First-principles data

| formula | system | method | remark | result |
|---|---|---|---|---|
| Si(111) carrying a monolayer of CH$_3$, one on every top Si | one impact of a neutral 50 eV Ar atom, incident along the normal, on a line that passes 1.03 Å from H 2.3 Å above the top and 1.30 Å from H 2.3 Å above the top, slab at 0 K | r²SCAN molecular dynamics | the slab is thin for this impact; one trajectory, not a mean | greatest depth of the Ar (below the host's highest atom, negative above it) 4.80 Å |
| pristine (100) facet of TiN | one impact of a neutral 25 eV Ar atom, incident along the normal, aimed at a point 0.1 Å from the highest Ti atom, on a line that passes 0.10 Å from Ti 0.2 Å below the top and 0.10 Å from N 2.2 Å below the top, slab at 0 K | r²SCAN molecular dynamics | one trajectory, not a mean | greatest depth of the Ar (below the host's highest atom, negative above it) -1.13 Å; closest approach of the projectile to any N atom 2.36 Å; closest approach of the projectile to any Ti atom 1.53 Å; greatest recoil energy of any of the slab's Ti atoms 13.92 eV; greatest recoil energy of any of the slab's N atoms 3.03 eV |
| β-phase Si$_3$N$_4$(0001) with NH$_2$ at 6.0 and NH at 6.0 per nm², following replacement of 4.0 NH$_2$ per nm² with F | one impact of a neutral 25 eV Ar atom, incident along the normal, aimed at a point 0.1 Å from the highest Si atom, on a line that passes 0.54 Å from H 0.8 Å above the top and 0.95 Å from N at the top, slab at 0 K | r²SCAN molecular dynamics | one trajectory, not a mean | greatest depth of the Ar (below the host's highest atom, negative above it) 0.14 Å; closest approach of the projectile to any F atom 2.24 Å; closest approach of the projectile to any H atom 1.48 Å; closest approach of the projectile to any N atom 1.94 Å; closest approach of the projectile to any Si atom 1.89 Å |